Calculated properties

With DFT-PBEsol, we obtain for Mg-Zr co-doped wurtzite AlN with 8.33% Mg and 8.33% Zr on the cation sites ((0001) growth plane, +1% biaxial strain, disorder represented by a single quasi-random Al40Mg4Zr4N48 supercell) (remark: the same calculation in r2SCAN+rVV10 missed its lab check) an ε∞ (E ⊥ c) of 5.00 and an ion-clamped dielectric constant parallel to c of 5.30.